monoclinic ZrO2(-111), hydroxylated (4.5 bridging OH per nm²), reaction OH* + BuSH → SBu* + H2O (BuSH = butanethiol), 1.33 nm² supercell, gas pressure 10 Pa
functional: transition-state theory on HSE06-D3(BJ)//r²SCAN+rVV10
remark: r2SCAN+rVV10 missed its lab check on sticking probabilities; no saddle was found
log10 of the reactive uptake coefficient at 250 °C: 0.0